Simulation summary

Within PET-OMAD-S (machine-learned potential), tetragonal strontium hafnium oxide (SrHfO3) in P4mm (P = 10 GPa) is found to have an enthalpy difference with respect to the R3m structure of 0.27 meV/atom.
Within PET-OMat-S (machine-learned potential), hexagonal tungsten disulphide (WS2) in P6_3/mmc (P = 3 GPa) (remark: doubtful: it includes the strain energy of another functional's geometry) is found to have an enthalpy difference with respect to the R3m structure of -3.56 meV/atom.